Calculated properties

HSE06 hybrid DFT gives an O dangling bond (backed by one Si) near the interface of SiO2 on Si(110) (5.8 Å into the amorphous SiO2 from interface 1) (remark: one site in one model; shallow levels aren't counted) a stable charge state throughout the Si band gap of -1 e.